We ran PET-OMAD-S (machine-learned potential) on rhombohedral Sn4Ti7 in R-3m, rhombohedral and found that its compression modulus is 108 GPa.
We ran PET-MAD-S 1.6 (machine-learned potential) on hexagonal AuIr2Mg3Y3 in P-62m, hexagonal and found that its compression modulus is 87 GPa.
When orthorhombic Ga3InPdSr in Cmcm, orthorhombic is calculated with PET-OMat-S (machine-learned potential), the compression modulus is 50 GPa.
When cubic In2Mg6N in Fm-3m, cubic is calculated with PET-MAD-S 1.6 (machine-learned potential), the compression modulus is 48 GPa.
We ran DFT-r2SCAN on tetragonal CCoLa2Pd in P4/mmm, tetragonal and found that its compression modulus is 101 GPa.
When rhombohedral BCdCl2CsO3Zn in R3, rhombohedral is calculated with DFT-PBEsol, the compression modulus is 30 GPa.
When orthorhombic In3Li2NaNb3Rh3 in Imm2, orthorhombic is calculated with SevenNet-l3i5 (machine-learned potential), the compression modulus is 158 GPa.
When ScHfZn2 in Fm-3m is calculated with DFT-PBEsol, the compression modulus is 104 GPa.
When orthorhombic BiFe2O8Sb in Immm, orthorhombic is calculated with DFT-r2SCAN (remark: not the ground state), the compression modulus is 188 GPa.
When tetragonal AgNa2O4P in I-42m, tetragonal is calculated with DFT-PBEsol, the compression modulus is 67 GPa.
We ran PET-OMat-S (machine-learned potential) on orthorhombic Ba2CdP2 in Ibam, orthorhombic and found that its compression modulus is 40 GPa.
When cubic GeS6SiSr2 in Fm-3m, cubic is calculated with DFT-PBEsol, the compression modulus is 70 GPa.